At the r²SCAN level, BaSr3Ag4In4 (Pm, No. 6) shows a formation energy of -0.42 eV per atom. According to HSE, Sr4CdHgAs4 (Cm) (+1% biaxial strain in the (001) plane) has a computed smallest direct gap of 0.848 eV, an energy relative to the unstrained cell of 1.551 meV/atom and a mean in-plane stress, positive in tension of 0.846 GPa.